First-principles data

We ran PBEsol on rescaled r²SCAN geometries on a freestanding 0.44-nm-thick (100)-oriented thin film of TaN in Fm-3m (2-layer slab at 300 K, current in the [001] direction) (remark: not checked against measurements) and found that its width-normalized ballistic conductance is 8.94 G₀/nm, its ballistic conductance per unit area is 1.58 ×10¹⁵ S/m², its ballistic G/A as a fraction of the bulk value is 1.06 and its conductivity relative to bulk at the same constant relaxation time is 0.871.